When GaIn2NAs2 [No. 156] (at 3 GPa) is calculated with r2SCAN meta-GGA, the density of states within about 0.2 eV of the Fermi energy is 0.154 states/eV per atom.
We ran r2SCAN meta-GGA on Zr2WMoN4 [Cm] (+0.5% biaxial strain in the (001) plane) and found that its longest Zr–neighbour distance in the first coordination sphere is 2.335 Å and its lattice strain Δd/d_0 of the (001) planes is -0.314 %.
When MoWS2Se2 [No. 156] (biaxially strained by +2.4% in the (0001) plane, cell otherwise fixed) is calculated with PBE+D3(BJ), the nearest-neighbor distance averaged over all atoms is 2.466 Å, the d_min(S–first shell) is 2.425 Å and the longest S–neighbour distance in the first coordination sphere is 2.431 Å.
We ran DFT (PBEsol) on a sheet of HfSSe and found that its calculated band-gap energy is 0.79 eV.